First-principles data

We ran PBEsol on Fe₂AgGa₃ in P4/mmm and found that its bulk modulus B is 146 GPa.
When Zn₂MnPN₄ in Amm2 is calculated with r2SCAN, the volume is 10.7 Å^3/atom.
We ran rVV10 on Bi2ScSbTe6 in Pm and found that its calculated bandgap energy is 0.58 eV.
When Ba2CaSeO6 in Fm-3m is calculated with HSEsol, the calculated direct gap E_g,dir is 4.599 eV.
We ran PBEsol on Fe₁₃Ni in Amm2 ((100)-plane biaxial strain: +1.5%) (remark: doubtful) and found that its magnetization M is 0.11 Bohr magnetons per atom.
When ordered Sn₀.₂₅Ge₀.₇₅Se₀.₅Te₀.₅ in R3m is calculated with mBJ, the m_e* is 0.32 mₑ.
When C₇H₃IN₄ in P2₁ (under an applied pressure of 1.5 GPa) is calculated with GLLB-SC (remark: doubtful), the m_e* is 4.69 mₑ.
When ordered Mg₀.₁₂₅Zn₀.₈₇₅S₀.₈₇₅Se₀.₁₂₅ in P3m1 (lattice parameters set to CdZn₇S₇Se values) is calculated with r2SCAN, the calculated direct gap E_g,dir is 2.271 eV.